Calculated properties

CH3C(N)NC* fragmentation step giving CH3CN* + CN* on an Ir(111) slab | rev-vdW-DF2 | N-C bond length in the transition state (breaking bond): 2.03 angstrom | imaginary frequency of the transition state (magnitude, rigid slab): 317 cm^-1 | net Bader charge of the adsorbate at the transition state: -0.63 e | ZPVE correction to the forward barrier height: -0.07 eV